First-principles data

LAK on r2SCAN geometries run on low-density a-InGaZnO₄ model with ρ = 5.53 g·cm⁻³, In atom (bonded to 5 O; 3.34 Å from the defect) at interstitial H (charge -1; as a hydroxyl; nearest metals Zn at 2.6 Å, In at 2.8 Å, Ga at 2.9 Å, Ga at 2.9 Å and In at 3.1 Å) (remark: such values missed their lab check, which had only other elements; a learned potential made the glass; it may ionize in a larger cell; metals trap two of the electrons, and in HSE06 such forms are almost never as stable as charge +1) finished: quadrupole coupling C_Q of ¹¹⁵In = -343 MHz